Computed values

Formula; Symmetry; System; Functional; Result
ScNbIn; I4mm; -; DFT (r2SCAN); V/N 21 A^3/atom
AgCd2InS4; I-42m; -; r2SCAN+rVV10; conduction-band effective mass 0.14 m_0
VAu3; R-3m; -; optB86b-vdW; magnetic moment 0.9 Bohr magnetons per atom
AgAuCuSbTe4; P222; on the lattice of AgAuCuVTe4; r2SCAN+SOC; mean density of states in a window of roughly ±0.2 eV centred on EF 0.714 states/eV per atom